| Compound | Symmetry | Theory | Remark | Result |
|---|---|---|---|---|
| tetragonal ordered HgS0.5Se0.5 | P4/nmm | PBEsol | doubtful | formation energy -0.07 eV per atom |
| cubic Laves phase Ir2Zr | - | PBEsol | without LO-TO splitting | ω_max(Γ) 261 cm-1 |